DFT results

According to r2SCAN+rVV10, the band of the twist of NH2 bonded to N and Ru (mixed with the bend of NH bonded to N and Ru; rock of NH2 bonded to N and Ru; one mode per cell) at the reacting site after the step O-Ru(EtCp)* + N2H4 → O-Ru(NHNH2)* + EtCpH (earlier: Ru(EtCp)(dmpd) binds at O-H and loses dmpd as Hdmpd; dmpd = 2,4-dimethylpentadienyl) on α-cristobalite SiO2(101) surface with 4.9 single silanol groups per nm² (1.6 nm² cell) (remark: not checked against measurements; the product may have lower forms) has an infrared intensity per cell for polarization perpendicular to the surface of 0.8 km/mol.